Simulation summary

With MACE-MPA-0+D3(BJ) (machine-learned potential), we obtain for trigonal ordered Ga0.5In0.5N (#164) an E_form of -0.09 eV per atom.

With PBEsol, we obtain for tetragonal Co4Pd4PtRu4 (#87) an E_form of 0.15 eV per atom.